Calculated properties

compound & case & method & remark & result \\
\hline
an O vacancy in a stack of monoclinic HfO2(001) between TiN(111) electrodes & 7.4 Å from the electrode's outer plane at interface 1, in the monoclinic HfO2, at a site bonded to 3 Hf, 6.3×10¹³ per cm² & DFT (r2SCAN) & one site in one model & charge state at the electrode's Fermi level 0.00 e; number of Bader electrons that the electrode gains from the defect 0.01; shortest distance across the vacancy, Hf-Hf 3.32 Å \\
TiN(111), with a full layer of NH in the places of the next N & C atom (in C3H9Si; bonded to 3 H and Si; one of 3 alike) of the adsorbed product of the step N-H* + SiMe3(NMe2) → N-SiMe3* + HNMe2, coverage 1.08 per nm² & PBEsol ΔSCF on r2SCAN+rVV10 geometries & its lab check passed, but had no case like this; an idealized termination; the product may have lower forms; the hole is probably overscreened in this small cell & core-level C 1s binding energy (from the Fermi level, calibrated to one measured line) 284.98 eV \\
Al2Me6 adsorbed on hydroxylated α-Al2O3(0001), with 15.3 bridging OH per nm² & molecularly adsorbed at 0.73 per nm² & HSE06-D3//r2SCAN+rVV10 & not checked against measurements; partly dissociated, with a bond stretched by over 18% & adsorption energy (negative if bound) -1.56 eV \\
amorphous InGa$_3$Zn$_2$O$_8$ capped with amorphous HfO$_2$ & O atom (bonded to 2 Ga at 1.87 to 1.96 Å and 1 In at 2.24 Å; 2.7 Å from the defect's centre; 2.5 Å into the amorphous InGa3Zn2O8 from the interface) at an O vacancy (charge 0; 2.5 Å into the amorphous InGa3Zn2O8 from the interface) in a stack & PBEsol ΔSCF on HSE06 geometries & atoms' shifts narrowly missed their lab check; one small model of the interface & core-level O 1s binding-energy shift (relative to the mean line inside the amorphous InGa3Zn2O8 without the defect) -0.35 eV; initial-state part of the O 1s shift (relative to the mean line inside the amorphous InGa3Zn2O8 without the defect) -0.19 eV; final-state (screening) part of the O 1s shift (relative to the mean line inside the amorphous InGa3Zn2O8 without the defect) -0.16 eV \\
2-atom Co cluster on bare NiSi(010), in the setting Pnma, whose b is the shortest axis & most stable isomer identified, with any surface reaction & r2SCAN+rVV10 & this method missed its lab check; may include a change of the surface itself; it reacts with the surface, and a lower structure may well be missing; the thin slab distorts; the surface is metastable, as it has a lower form & binding energy per atom against isolated adatoms (positive if bound) -0.02 eV; binding energy per atom against free atoms (positive if bound) 5.01 eV \\
wurtzite Al0.67Sc0.33N with C on 2.08% of the anion sites and O on 2.08% of the anion sites & stress-free, one quasi-random Al32Sc16CN46O cell, single domain & r2SCAN+rVV10 & - & clamped-ion piezoelectric constant e33 -0.50 C/m²; internal-strain part of the piezoelectric constant e33 3.03 C/m²; clamped-ion elastic constant C33 361 GPa \\
Si-terminated TiSi(210) (lattice constants b < c < a) with adsorbed SiBrI$_3$ & - & detailed balance with unit sticking on optB88-vdW//rev-vdW-DF2 & the same calculation in rev-vdW-DF2 missed its lab check on binding energies; an adsorbate has partly split; some starts fell apart, so it may be short-lived & log10 of the desorption rate constant in s⁻¹ (200 °C) -9.3; log10 of the desorption rate constant in s⁻¹ (300 °C) -4.8; log10 of the desorption rate constant in s⁻¹ (400 °C) -1.7 \\
InGaZnO$_4$ (amorphous, 6.9 surface OH per nm²) & C atom (bonded to 3 H and C; one of 3 alike) of intact adsorbed InEt3, adsorbate coverage of 0.86 per nm² & r2SCAN+rVV10 & one small patch, and a learned potential made the glass; the surface is metastable, as it has a lower form & shortest bond length C-H 1.09 Å; longest bond length C-H 1.10 Å; bond length C-C 1.53 Å; height above the adsorbate-free surface's top heavy atom 0.9 Å \\